| crystal | symmetry | system | functional | remark | E_vac − E_VBM [eV] | experiment |
|---|---|---|---|---|---|---|
| cubic K2Pt | Fm-3m | (311) surface, 11.3-Å-thick slab | HISS | - | 3.44 | - |
| trigonal AlGeO3 | P-31m | (10-10) surface, 4.2-Å-thick slab | GGA-PBEsol | - | 6.60 | - |
| tetragonal LiYS2 | I41/amd | (100) surface, 10.8-Å-thick slab | HSE | - | 5.99 | - |
| SrTiF6 | - | (110) film, about 9 Å thick (on the ordered crystal's own axes), with Cl for the outermost F | r²SCAN | - | 5.90 | - |
| InGa4As4Sb | Cm | (010) surface, 6.2 Å film | DFT-LDA | - | 5.05 | - |
| trigonal Hf2SnS6 | P-31m | ultrathin sheet, 3 monolayers | r²SCAN+rVV10 | - | 6.92 | - |
| monoclinic CsVSe2 | C2/c | (001) surface, 5.3-Å-thick slab | DFT-LDA | - | 4.08 | - |
| tetragonal Rb4GaI5 | I4 | (100) surface, 11.2-Å-thick slab | HSE | - | 5.41 | - |
| tetragonal LaInOSe2 | P4/nmm | (100) surface, 8.2-Å-thick slab | PBEsol+D3(BJ) | - | 4.43 | - |
| cubic ThNiPb | F-43m | (110) surface, 9.3-Å-thick slab | GGA-PBEsol | - | 3.48 | - |
| tetragonal Rb2SiH5F | I4mm | (100) surface, 5.7-Å-thick slab | HSE | - | 4.90 | - |
| orthorhombic Ag2O3 (disilver trioxide) | Fdd2 | (110) surface, 12.1-Å-thick slab | GGA-PBEsol | - | 6.22 | - |
| LiI | Fm-3m | (110) surface, 10.5 Å film | HSE | - | 6.42 | LiI (Fm-3m): ionisation energy 7.3 eV (photoemission threshold) |
| monoclinic ZrSSe | P2/m | ultrathin sheet, 4 monolayers | r²SCAN+rVV10 | - | 6.21 | - |
| RbSnCl2I | P-1 | (110) surface, 9.2 Å film | GGA-PBEsol | - | 6.05 | - |
| CoCl3 (cobalt trichloride) | - | neutral antisite Cl on the Co sublattice (Cl(Co)) in a sheet, 32 atoms/cell | GGA-PBEsol | - | 6.54 | - |
| InSbSe3 | - | neutral antisite Sb on the In sublattice (Sb(In)) in a sheet, 35 atoms/cell | TM | doubtful | 5.36 | - |
| YbAl2Ge2 | - | (0001) film, about 14 Å thick | r²SCAN | 4f levels left out | 4.30 | - |
| orthorhombic Ag2GeSSe2 | Cmc21 | (010) surface, 10.7-Å-thick slab | r²SCAN+rVV10 | - | 5.65 | - |
| Bi2Sb4STe8 | Cm | sheet, 2 layers | HSEsol+SOC | - | 5.10 | - |
| monoclinic ordered Cd0.2Zn0.8S0.4Te0.6 | Cm | (010) surface, 4.2-Å-thick slab | WC | - | 5.69 | - |
| rhombohedral ErTlSe2 | R-3m | (11-20) surface, 4.1-Å-thick slab | GGA-PBEsol | - | 5.28 | - |
| hexagonal CsScS2 | P63/mmc | (11-20) surface, 7.7-Å-thick slab | r²SCAN | - | 4.37 | - |
| NiCuC4N4 | - | neutral C vacancy in a sheet, 20-atom cell | GGA-PBEsol | - | 6.41 | - |
| cubic K2NiF6 (potassium hexafluoronickelate) | Fm-3m | (111) surface, 14.0-Å-thick slab | v2-sregTM | - | 7.86 | - |
| MgInBr3 | Pnma | (010) surface, 5.9 Å film | HSEsol | - | 6.82 | - |
| LiSnBr3 | - | neutral Sn vacancy (V(Sn)) in a sheet, 20 atoms/cell | r²SCAN | doubtful | 6.28 | - |
| trigonal AgAlSe2 (silver aluminium selenide) | P3m1 | (11-20) surface, 7.4-Å-thick slab | HSE | - | 6.41 | - |
| rhombohedral NaLuSe2 | R-3m | (11-20) surface, 10.0-Å-thick slab | TASK | - | 4.84 | - |
| orthorhombic BiAlO3 | Pcca | (001) surface, 14.7-Å-thick slab | GGA-PBEsol | - | 5.90 | - |
| orthorhombic La2OSe2 | Cmc21 | (100) surface, 4.2-Å-thick slab | HISS+SOC | - | 6.65 | - |
| tetragonal Ca4InSb | P4/mmm | (101) surface, 12.9-Å-thick slab | r²SCAN | - | 2.44 | - |